First-principles data

| Compound | Space group | System | Theory | Remark | Result |
|---|---|---|---|---|---|
| Sc8Ge2N2Se3S | C2/m | - | PET-OMAD-S (machine-learned potential) | - | average volume per atom 17.3 Å3/atom |
| Ta2SiC | P63/mmc | - | vdW-DF3-opt1 | - | average volume per atom 13.7 Å3/atom |
| LiAg2PSe4 | I-4 | - | PBEsol | - | m_e* 0.16 m₀ |
| N2O | Pnma | pressure: 6 GPa | rev-vdW-DF2 | doubtful | hole effective mass (harmonic mean over directions) 2.762 m₀ |
| BaPbRu2O6 | P3m1 | - | r²SCAN | - | ΔH_f -1.57 eV atom⁻¹ |
| MgCdZn4Se6 | P3m1 | - | PET-OMAD-S (machine-learned potential) | - | softest optical mode frequency at q = 0 (negative if unstable) 25.90 cm-1 |
| Nb2WVO8 | Cmmm | - | r²SCAN+rVV10 | not the ground state | net magnetic moment μ 0.23 μ_B/atom |
| Si | Pm-3m | +1.5% (001) biaxial strain | optB88-vdW | - | average DOS within approximately ±0.2 eV of the Fermi level 0.465 states/eV per atom; average electron speed at the Fermi level 12.70 10⁵ m/s |